Computed values

crystal & symmetry & case & theory & remark & result \\
\hline
Zr$_{3}$S & Cmcm & - & r²SCAN+SOC & - & density of states within about 0.2 eV of the Fermi level 0.537 states/eV per atom \\
Bi$_{2}$Ir (001) & C2/m, No. 12 & d$_{slab}$ = 11.7 Å & MGGAC & - & work function 4.06 eV \\
MgCu$_{2}$O$_{4}$ & Imma & - & PBEsol & - & lattice constant a 5.809 Å; lattice constant b 5.848 Å; lattice constant c 8.206 Å \\
Ag$_{2}$CuVTe$_{4}$ & P$\bar{4}$2m & neutral v$_{\mathrm{Cu}}$, 32-atom cell & LDA & - & calculated widest gap near the Fermi level 0.359 eV; calculated gap between filled and empty levels 0.000 eV \\
BaAg$_{5}$Ga$_{2}$ & Immm & (010) surface, 3.8 Å film & WC & - & work function 3.49 eV \\
RbKBrI & P4/mmm & Te$_{\mathrm{I}}$, 1 in 8 & r2SCAN & - & lattice constant a 4.955 Å; lattice constant c 7.114 Å; mean distance from the doped site to its 6 nearest neighbours 3.540 Å; change in volume per atom 0.279 % \\
V6IrAu & Pm-3 & neutral Au vacancy, 32-atom cell & r2SCAN & - & density of states within about 0.4 eV of the Fermi level 1.071 states/eV per atom \\
Ta$_{2}$NbP$_{3}$ & R32 & (10$\bar{1}$0) surface, 6.6 Å film & PBEsol & - & surface energy 2.74 J/m² \\
K$_{2}$FeO$_{6}$I & Fm$\bar{3}$m & neutral V$_{\mathrm{Fe}}$, 40-atom cell, from the pure elements & r²SCAN-L & not the ground state; doubtful: it includes the strain energy of another functional's geometry & formation energy 5.57 eV \\
RuIr$_{4}$Co$_{3}$ & P4/mmm & (110) surface, 3.7 Å film & HSE06 & - & magnetic moment 1.29 μB per atom \\
W$_{3}$MoC$_{4}$ & P$\bar{6}$m2 & (11$\bar{2}$0) surface, 4.3 Å film & r2SCAN & - & surface energy 3.97 J/m² \\
Cs$_{3}$CdCl$_{5}$ & I4/mcm & neutral V$_{\mathrm{Cs}}$ (10-fold site), 36-atom cell, from the pure elements & PBEsol & - & formation energy 5.11 eV \\
orthorhombic calcium metagermanate perovskite & - & (100) surface, 5.3 Å film & PBEsol & - & electron affinity 2.87 eV \\
YRh$_{2}$GaSi & P4/nmm & neutral Ga$_{\mathrm{i}}$, 30-atom cell, from the pure elements & r2SCAN & - & formation energy 2.43 eV \\
Zn$_{7}$Al & Fm$\bar{3}$m & neutral V$_{\mathrm{Al}}$, 32-atom cell, Al-rich & r2SCAN & doubtful & formation energy 0.46 eV \\
CrIr$_{2}$ & P$\bar{6}$2m & (10$\bar{1}$0) surface, 6.2 Å film & PBEsol+SOC & - & density of states within about 0.2 eV of the Fermi level 1.286 states/eV per atom; largest spin moment on one atom 2.038 μB; largest orbital moment on one atom, in size 0.057 μB \\